Simulation summary

Q: What does r2SCAN+rVV10 with HSE06 band edges give for Fm-3m Cu(111) on P63/mmc MoS2(0001) (remark: this method failed a lab check: a barrier's change between two metals on one substrate)?
A: The electron barrier height is 0.449 eV and the hole barrier height is 0.997 eV.

Q: What does r2SCAN+rVV10 with HSE06 band edges give for Pnma IrGe(011) on P63mc AlN(11-20) (remark: this method failed a lab check: a barrier's change between two metals on one substrate)?
A: The electron barrier height is 2.89 eV and the hole barrier height is 2.76 eV.

Task: estimate the r2SCAN+rVV10 with HSE06 band edges result for P-3m1 Sb2Te(0001)/P63/mmc WSe2(0001) (remark: this method failed a lab check: a barrier's change between two metals on one substrate).
Answer: electron barrier height 0.611 eV and hole barrier height 0.805 eV

Task: estimate the r2SCAN+rVV10 with HSE06 band edges result for 1L GeS in contact with Mo(110) (remark: the sheet didn't stay whole; this method failed a lab check: a barrier's change between two contacts, against spectra).
Answer: electron barrier height 1.03 eV and hole barrier height 1.37 eV